r²SCAN+rVV10 predicts that tetragonal SnZrO$_{4}$ (I4$_{1}$md) (remark: doubtful: it includes the strain energy of another functional's geometry) has a ΔE$_{mix}$ vs. P42/mnm SnO$_{2}$ and P42/mnm ZrO$_{2}$ of 36.24 meV/atom.
vdW-DF-C09 gives orthorhombic Sn$_{3}$ZrO$_{8}$ (Immm) (remark: doubtful: it includes the strain energy of another functional's geometry) a ΔE$_{mix}$ vs. P42/mnm SnO$_{2}$ and P42/mnm ZrO$_{2}$ of 20.03 meV/atom.